a-SiO<sub>2</sub> with an OH site density of 4.1 sites/nm², reaction nPrCOOH → C4H7O2* + H* (by O-H scission, opening one of the surface's Si-O bonds; nPrCOOH = butanoic acid), 1.45 nm² supercell, gas pressure 10 Pa / transition-state theory on ωB97M-V//r2SCAN+rVV10 (remark: r2SCAN+rVV10 missed its lab check on sticking probabilities; one patch of a glass that a learned potential made; the slab has a lower form; with estimated vibrations) / decadic logarithm of the rate coefficient in s⁻¹ for reaction out of the adsorbed state at 250 °C 2.1